At the HSE06 + spin-orbit coupling level, the Al0.6875Ga0.3125As/AlP heterojunction grown on AlP(110) shows a CBM of AlP relative to Al0.6875Ga0.3125As of -0.0861 eV, a VBM of Al0.6875Ga0.3125As relative to AlP of 0.980 eV, a calculated energy gap of Al0.6875Ga0.3125As of 1.36 eV and a calculated energy gap of AlP of 2.25 eV.
At the r2SCAN+rVV10 level, CoAl (110) bonded to rock salt-type TiN (001) shows a separation work of 2.06 J m⁻², an effective work of adhesion min(W_sep, 2γ_metal) of 2.06 J m⁻², a θ_c of 103 ° and an equilibrium interfacial distance d_0 of 2.20 Å.
According to r2SCAN+rVV10 with HSE06 band edges, R-3 CaPdF6 (01-12) deposited on I41/amd TiO2 (101) has a VBM of CaPdF6 relative to TiO2 of -1.28 eV and a CBM of CaPdF6 relative to TiO2 of -0.439 eV.
At the r2SCAN+rVV10 with HSE06 band edges level, Pca21 CoAsS (010) deposited on Pm-3m SrTiO3 (100) shows a VBM of CoAsS relative to SrTiO3 of 0.532 eV and a CBM of CoAsS relative to SrTiO3 of -1.02 eV.
According to r2SCAN+rVV10, double-layer NaNbCl6 (remark: this method failed a lab check: normal stiffness) has a normal stiffness of 32.0 GPa/nm.
At the r2SCAN+rVV10 level, I4/mmm MoSi2 (001) on top of I-42m Cu2ZnSiTe4 (001) shows a minimum distance across the interface d_min of 2.24 Å and a dipole potential step across the interface of 0.413 eV.
At the r2SCAN+rVV10 with HSE06 band edges level, I222 Ag2BaSnS4 (001) deposited on Fm-3m NaF (100) shows a VBM of Ag2BaSnS4 relative to NaF of 3.39 eV and a CBM of Ag2BaSnS4 relative to NaF of -4.13 eV.
According to a dielectric-dependent hybrid + spin-orbit coupling, the SrHfO3/PbTi0.5Ge0.5O3 heterojunction grown on KNbO3(001) has a VBM of SrHfO3 relative to PbTi0.5Ge0.5O3 of -1.49 eV, a calculated energy gap of SrHfO3 of 6.32 eV and a calculated energy gap of PbTi0.5Ge0.5O3 of 3.04 eV.